Computed values

C₅Hf₂Nb₂V (space group R3̄m)
functional: mBEEF
N(E) within ~0.4 eV of E_F: 0.311 states/eV per atom

CrAg7 (space group Fm-3m), neutral Ag vacancy (next to 10 Ag and 2 Cr), 32-atom cell
functional: r²SCAN+rVV10
N(E) within ~0.4 eV of E_F: 0.287 states/eV per atom
spin polarization around the Fermi energy: -7.08 %
total spin magnetic moment of the cell: 18.46 Bohr magnetons
maximum local spin moment: 4.197 Bohr magnetons

TaTe₈Zr₃ (space group R3̄m), point defect V_Te⁰ (next to 3 Zr), 24 atoms/cell
functional: r²SCAN+D3(BJ)
N(E) within ~0.4 eV of E_F: 0.528 states/eV per atom

In₅PdZr (space group P4/mmm)
functional: HSE06
N(E) within ~0.4 eV of E_F: 0.374 states/eV per atom
Hill-averaged shear modulus G_H: 23.84 GPa
VRH-averaged elastic modulus E: 65.21 GPa
C11: 118.7 GPa
C12: 50.98 GPa
C13: 69.65 GPa